Calculated properties

According to vdW-DF-cx, yttrium selenide (Y$_{3}$Se$_{4}$) [R3m, no. 160] has an E$_{form}$ of -1.84 eV atom⁻¹.

According to r²SCAN, V$_{4}$SiC$_{2}$ [Cmcm, no. 63] has an E$_{form}$ of -0.61 eV atom⁻¹.

According to r2SCAN+rVV10, strontium cadmium antimonide (SrCd$_{2}$Sb$_{2}$) [P$\bar{3}$m1, no. 164] has an E$_{form}$ of -0.64 eV atom⁻¹.

At the r²SCAN level, Ag$_{2}$CdSiSe$_{2}$S$_{2}$ [C2, no. 5] shows an E$_{form}$ of -0.50 eV atom⁻¹.